Crystal & Case & Theory & Calculated band gap E$_g$ [eV] & measured \\
\hline
wurtzite-stannite Cu$_2$Se$_4$SiZn & under biaxial strain of +2% in the (010) plane, other dimensions fixed & DFT-PBEsol & 0.3 & unstrained Cu2Se4SiZn (orthorhombic, wurtzite-derived, Pmn21): band gap = 2.2 eV \\